## Ti2AlC MAX phase (P63/mmc)
r2SCAN results
λ⟨ω²⟩ (r2SCAN, with any SOC correction): 291 meV²
Allen–Dynes logarithmic average frequency: 35.2 meV

## Pb3Tb14Se24 (C2)
r²SCAN+rVV10 results
ΔHf: -1.94 eV atom⁻¹

## AgSn4Se8 (R-3m)
Ziman's formula (on r²SCAN's electron-phonon coupling, with PBEsol's spin-orbit correction) results
phonon-limited TCR at 300 K (r2SCAN, including any SOC correction): 0.350 % per K

## CoIn4 (Im-3m)
r²SCAN+rVV10 results
magnetic moment: 0.25 μB/atom

## elpasolite Cs2NaBiBr6, (210) facet
r²SCAN+rVV10 results
surface energy: 0.25 J m⁻²

## ZrNbAl6 (P4/mmm)
r2SCAN results
ρ(300 K) for 8 nm × 8 nm wire (r2SCAN, SOC-corrected where applicable): 50.8 micro-ohm cm
Drude relaxation time at 300 K (r2SCAN, with any spin-orbit correction): 31.4 fs
ρph(77 K) from Ziman's formula (r2SCAN, with any SOC correction): 1.59 micro-ohm cm
plasma energy ħω_p calculated with r2SCAN, including any SOC shift: 2.96 eV
temperature coefficient of resistivity (TCR) due to electron-phonon scattering at 300 K: 0.405 % per K
r2SCAN electrical resistivity anisotropy ratio (max/min, including any SOC correction): 1.36

## Mg2SnGeN4 (Pmn2_1), (210) facet
r2SCAN results
surface energy: 1.74 J m⁻²

## TiV2C2 (R-3m)
r2SCAN results
volume: 10.6 Å^3/atom